Calculated properties

ScIrCoSn (F-43m, #216) by DFT (PBEsol) → C12 144.1 GPa, C44 96.58 GPa, largest atomic spin magnetic moment 0.994 μ_B, VRH Poisson's ratio 0.319, vL (polycrystal) 4.949 km/s, transverse acoustic velocity vT in polycrystalline form 2.550 km/s
Fe3As (Pm-3m, #221) by DFT (PBEsol) → C12 51.22 GPa, C44 45.00 GPa, largest atomic spin magnetic moment 2.126 μ_B, E_MAE (easy axis > 0) 0.000 meV per atom, magnetocrystalline anisotropy energy per unit volume (positive values favor an easy axis) 0.000 MJ/m³, orbital part of the moment on the most strongly magnetic element 0.050 μ_B